| Formula | Space group | Case | Functional | Remark | Result |
|---|---|---|---|---|---|
| bare β-Si3N4(0001) | - | surface Si atom (bonded to H and 3 N; 0.2 Å below the adsorbate-free surface's top heavy atom; one of 2 alike) beside reacted GeH4 (split into GeH3 (on N and Si) and H (on Si)), coverage 0.67 per nm² | r2SCAN on r2SCAN+rVV10 geometries | the surface is metastable, as it has a lower form; other products may be lower | Bader charge of Si (ground state) 2.96 e; Bader charge of Si (with the core hole, counting its charge) 2.67 e; range of the initial-state Si 2p3/2 shifts over the like atoms (highest less lowest) 0.12 eV |
| AlN in the flat-layer P6_3/mmc-type hexagonal structure (planarity imposed), with Mg on 16.7% and Ti on 16.7% of cation sites | - | εxx = εyy = +2% referred to the wurtzite phase's (0001) plane, one SQS realization, Al32Mg8Ti8N48 | DFT (LDA) | not checked against measurements | lattice constant a 3.232 Å; lattice constant c 4.268 Å |
| AlSb (F-43m) with Be on 3.12% of the Al sites (5.4×10²⁰ cm⁻³) | - | periodic array of neutral dopants, at the undoped r2SCAN+rVV10 lattice, no spin-orbit coupling | TASK on r2SCAN geometries | not checked against measurements | Fermi level below the valence band edge (undoped host with as many holes in rigid bands) 0.181 eV; density of states at the Fermi level (undoped host with as many holes in rigid bands) 4.5e+21 per eV per cm³ |
| monoclinic HfO2 | - | tin dopant on a hafnium site next to a tantalum dopant on a hafnium site, spin-polarized, total moment 1 μB at charge state -2 and 2 μB at charge state -3 | HISS | the pair isn't bound at some charges; this method missed its lab check | transition level above valence band (-2/-3) 6.25 eV; transition level below conduction band (-2/-3) 0.33 eV |
| α-cristobalite SiO2(101) with 2.4 OSiMe3 and 2.4 OH per nm² | - | In atom (bonded to 3 Cl, and to O of the surface) of intact adsorbed InCl3, coverage 0.61 per nm² | PBEsol ΔSCF on r2SCAN+rVV10 geometries | not checked against measurements; one of several forms of this termination | core-level In 3d5/2 binding-energy shift (relative to In bonded to 3 Cl in gaseous InCl3) -2.25 eV |
| stack of two MoSSe monolayers with opposing dipoles (Se-Mo-S/S-Mo-Se) in the AbA BcB arrangement | - | compressive normal stress of 4 GPa across the layers, letters run bottom to top, capital letters denote anions | HSE06 on r2SCAN+rVV10 geometries | not checked against measurements | splitting of the top two valence bands at K 121 meV; mean electrostatic potential at the upper layer's atoms minus the lower's -111.8 mV |
| Ruddlesden-Popper Sr4Ti3O10 supercell (2 f.u.) containing 1 K on the Sr sublattice and 1 Ta on the Ti sublattice | - | lowest-energy configuration located, stress-free cell, space-group symmetry C2, ideal RP axes chosen with a ≤ b | DFT-PBEsol | not checked against measurements; the cell is polar, so this may be a frozen ferroelectric's response; includes local shifts around the defects | ionic polarization from formal charges 8.0 μC/cm² |
| Lu on Mo's site in free-standing monolayer 2H-MoS2 | - | - | DFT-HSE06 | not checked against measurements | formation energy when neutral (from hcp Lu and bcc Mo) 1.24 eV |
| a Si vacancy near the interface of Si3N4 on Si(001) | - | 5.4 Å into the Si from interface 1, at a site bonded to 4 Si | DFT-HSE06 | one site in one model; this method missed its lab check | vertical level above valence band of Si (charge 0 to -1) 1.22 eV; relaxation energy after the vertical transition (charge 0 to -1) 0.26 eV; vertical level above valence band of Si (charge -1 to 0) 0.70 eV; relaxation energy after the vertical transition (charge -1 to 0) 0.26 eV; mass-weighted displacement ΔQ between the charge states (0/-1) 2.9 amu^½ Å |
| first-order saddle point for water cleavage of the Al-N bond of Al(OH)2(H2O)-NHAl(OH)2(H2O) (a cluster model of AlN) in the aqueous phase | - | 3 further explicit waters, in pure water, hydrolysis; at this point: Al-N breaks | ωB97M-V/SMD//B3LYP-D4 | - | Al-N Wiberg bond order (bond to the leaving group) 0.13 |
| monoclinic (P21/c) HfO2 with Sc on 9.38% of the cation sites and V on 9.38% of the cation sites | - | stress-free, one quasi-random Hf26Sc3V3O64 cell | r2SCAN+rVV10 | not checked against measurements | shortest edge of the pseudocubic cell 5.066 Å; middle edge of the pseudocubic cell 5.116 Å; longest edge of the pseudocubic cell 5.296 Å |
| pseudomorphic Si0.5Ge0.5 on Si(001) | - | Ge atom (bonded to 2 Ge at 2.45 to 2.46 Å and 1 Si at 2.52 Å; 2.1 Å from the defect's centre; 6.3 Å into the Si0.5Ge0.5 from the interface) at a Ge vacancy (charge 0; 7.8 Å into the Si0.5Ge0.5 from the interface) in a stack | r2SCAN ΔSCF on HSE06 geometries | atoms' shifts narrowly missed their lab check; one small model of the interface | core-level Ge 2p binding-energy shift (relative to the mean line inside the Si0.5Ge0.5 without the defect) -0.18 eV |
| the aqueous cleavage of the Si-H bond of Si(OSiH3)2(SiH3)-H (a cluster model of silicon's native oxide) by water (helped by H3PO4) | - | 3 further explicit waters, etchant at 1 mol/L, associative path | ωB97M-V/C-PCM//B3LYP-D4 | this method missed its lab check | Gibbs energy of the reactant complex relative to the separated reactants (25 °C) 33.0 kJ/mol; Gibbs energy of the first transition state relative to the separated reactants (Si-O forms and 2 H transfers, 25 °C) 99.9 kJ/mol; Gibbs energy of the intermediate relative to the separated reactants (adduct, 25 °C) 73.0 kJ/mol; Gibbs energy of the second transition state relative to the separated reactants (Si-H breaks and H transfer, 25 °C) 106.8 kJ/mol; Gibbs energy of the product complex relative to the separated reactants (25 °C) -53.9 kJ/mol |
| Al substituting for Ti at the coincidence interface of C54 TiSi2(001) with bcc Ta(110) | - | one impurity atom per 1.18 nm², supercell of 6:15 surface unit cells, 10.7° in-plane rotation, 1.6% and 0.2% strain applied to tantalum, indexed with a < b < c | DFT-r2SCAN | not checked against measurements; an idealized interface, with no sites tried inside the Ta; the conductor would break within itself first | free-surface segregation energy from a substitutional site in bulk TiSi2 (negative if bound) (solute on the Ta fracture surface) -2.10 eV |
| wurtzite AlN | P63mc | C on N's site next to Ca on Al's site, charge -1, spin 1/2, about C3v symmetry, nucleus: N with 4 Al at 1.87 to 1.90 Å, 2.86 Å from the atom with the most spin, mean of 3 alike | DFT-HSE06 | - | isotropic ¹⁴N hyperfine coupling a 8.56 MHz; axial ¹⁴N hyperfine coupling b (A∥ = a + 2b) 2.34 MHz; quadrupole coupling eQVzz/h of ¹⁴N 0.22 MHz; field-gradient asymmetry η 0.88; net spin on the atom (in its Voronoi cell) 0.043 electrons; net s spin on the atom (in its PAW sphere) 0.003 electrons |
| HCOOH* → COOH* + H* on Ir(111) at a MeCp precoverage of 1.9 nm⁻² | - | simulation cell of 1.61 nm² in the surface plane | harmonic transition-state theory on rev-vdW-DF2 | this method missed its lab check on clean surfaces' barriers | log10 of the forward rate constant in s⁻¹ (200 °C) 8.1; log10 of the forward rate constant in s⁻¹ (300 °C) 8.7; log10 of the forward rate constant in s⁻¹ (400 °C) 9.1; log10 of the backward rate constant in s⁻¹ (300 °C, per site at unit coverages) 1.8 |
| NbAl3 | I4/mmm | chlorine interstitial, another low-energy configuration, Cl with 5 Al and 1 Nb neighbors and 1.43 Å from the closest Al site of the perfect crystal, host Al pushed off-site | DFT-r2SCAN | - | shortest Cl-Al distance 2.15 Å; shortest Cl-Nb distance 2.33 Å |
| H absorbed interstitially beneath the Al-terminated (110) surface of γ-phase TiAl | - | indices of the four-atom cell, 1.5 H atoms/nm², most stable site 2.15 to 5 Å deep | RPBE on rescaled rev-vdW-DF2 geometries | the same calculation in rev-vdW-DF2 missed its lab check on pure metals | absorption energy (H taken from gaseous ½ H2, negative if exothermic) 0.06 eV; energy relative to H on the surface 0.43 eV |
| initial complex formed between Sc(OH)Cl2 and H2O in the gas phase before protolytic cleavage to Sc(OH)2Cl and HCl | - | singlet state | PBE0-D3(BJ)//ωB97X-D3(BJ) | not checked against measurements | enthalpy at 298 K relative to the separated reactants -108.4 kJ/mol |
| non-crystalline In–Ga–Zn oxide with [In]:[Ga]:[Zn] = 3:2:1 | - | O atom (neighbours Ga at 1.85 Å (which has 4 O), In at 2.15 Å (5 O), In at 2.28 Å (6 O)), non-defective cell, melt-quench realization 6, spectrum broadened by 1 eV, photon energies calibrated using the experimental ZnO peak | r2SCAN with half a core hole | not checked against measurements; a learned potential made the glass | peak cross-section of the O K-edge absorption (1st of 2 peaks) 1.09 Mb; peak cross-section of the O K-edge absorption (2nd of 2 peaks) 1.08 Mb |
| Nb at the coincidence interface of Ru(0001) with O-terminated α-quartz SiO2(0001) | - | one solute atom per 0.82 nm², matched at 13:4 surface cells, rotated by 13.9°, SiO2 strained by -0.9% and -0.9% | DFT-r2SCAN | this method missed its lab check; an idealized interface, with no sites tried inside the SiO2; may depend strongly on the coverage; the fracture surfaces are metastable; the bare oxygen-rich face may have a lower form | Rice-Wang change in the work of separation per solute atom (negative if embrittling) (solute on the Ru fracture surface) 1.89 eV; change in the work of separation per area (solute on the Ru fracture surface) 0.37 J/m² |
| clean (0001) facet of α-phase Al2O3 | - | ordered monolayer of the phosphonic acid C6H2F5O3P (R-PO(OH)2 → RPO3H* + H*, R = pentafluorophenyl, H* on a surface anion), 3.41 molecules per square nanometre, with 2 in the computational cell | rev-vdW-DF2 | this kind of calculation missed its lab check; such changes were mostly too negative; protons moved, so the layer isn't quite the equation's product; includes a rearrangement of the surface | change in work function on coating (the step in the vacuum level, with no band bending) 1.30 eV |
| clean Ru(0001) | - | band of the rock of CH3 bonded to N (the 2nd highest in wavenumber of 3 such; one mode per cell) at the reacting site before the step NMe2* → MeN=CH2* + H* (earlier: NMe2 is adsorbed alone), lateral cell size 1.0 nm² | rev-vdW-DF2 | not checked against measurements | infrared intensity (per cell, field normal to the surface) 0.0 km/mol |
| aqueous cleavage of the Si-As bond of SiH2(OH)-AsH2 (a cluster model of arsenic-doped silicon) by HF2⁻ with NH4⁺ | - | associative mechanism, 3 additional explicit waters, preformed etchant complex at 1 mol/L | PBE0-D3(BJ)/SMD//B3LYP-D4 | this method missed its lab check | Gibbs energy of the reactant complex relative to the separated reactants (25 °C) 16.2 kJ/mol; Gibbs energy of the first transition state relative to the separated reactants (Si-F forms and H transfer, 25 °C) 50.2 kJ/mol; Gibbs energy of the intermediate relative to the separated reactants (adduct, 25 °C) 37.8 kJ/mol; Gibbs energy of the product complex relative to the separated reactants (25 °C) -57.0 kJ/mol |